DFT results

PBEsol+DMFT gives half-Heusler CoNbSb (cell parameters taken from CoZnSb) a largest lasting moment of a d shell in the paramagnet of 0.234 μB, a largest instantaneous moment of a d shell of 1.751 μB and a mass enhancement of the quasiparticles of 1.211.

TM predicts that Sc3Sb2Se (P-3m1) has a density of states within about 0.2 eV of the Fermi level of 0.351 states/eV per atom.

GGA-PBEsol predicts that Pb<sub>2</sub>AlNbO<sub>6</sub> (#123) has a formation energy of -2.20 eV/atom.

rVV10 gives TiMoTe<sub>4</sub> (#187) a volume of 27.4 Å³/atom.